formula  symmetry  case  method  a* minus b* in the CIE L*a*b* colour space
Ba2ZnSi3  Fmmm  -  DFT-r2SCAN  -2.3
LaPd₃Se₄  Pm3̄n  -  r²SCAN+rVV10  -4.8
BaZnGa  P6̄m2  -  DFT-r2SCAN  -5.3
ZrTiC  Imma  -  DFT-r2SCAN  -9.9
Hf₂TiN  Immm  -  DFT-r2SCAN  -8.4
Ni₆Zn₂C  Fm3̄m  -  DFT-r2SCAN  -9.0
Nb₅Sb₄  I4/m  -  DFT-r2SCAN  -1.7
BaOsSi  P4/nmm  -  DFT-r2SCAN  13.7
Ba₂Nb₅O₉  P4/mmm  -  DFT-r2SCAN  -15.2
Ti5Sn3  P63/mcm  -  r²SCAN+rVV10  -10.6
ThMg  P4/nmm  -  DFT-r2SCAN  0.2
Sc₂Ti₃Ge₄  P2₁/c  -  DFT-r2SCAN  -2.9
ZrGe₂  Cmcm  -  DFT-r2SCAN  -0.3
La₅GaTe₄  I4/m  wavelength: 633, thickness: 10  DFT-PBEsol  14.2
Re₂SbO₆  C2/c  -  DFT-r2SCAN  10
Ru₃IrO₈  Immm  -  DFT-r2SCAN  6.8
ordered Cu₃Sn₀.₅Ge₀.₅  Pmm2  -  DFT-r2SCAN  1.5
BaRh₃Ga₂  P6/mmm  -  DFT-r2SCAN  -7.1
ScHfZr4Ge4  P4/m  -  DFT-r2SCAN  -3.2
HfTiSb  I4/mmm  -  DFT-r2SCAN  -6.0
InSbS2  R-3m  -  r²SCAN+rVV10  -10.1
MgCu2-type ScFe₂  -  -  DFT-r2SCAN  -3.1
Sc₃ZrO  P4/mmm  -  DFT-r2SCAN  3.9
MgNiIn₄  P4/mmm  -  r²SCAN+rVV10  1.1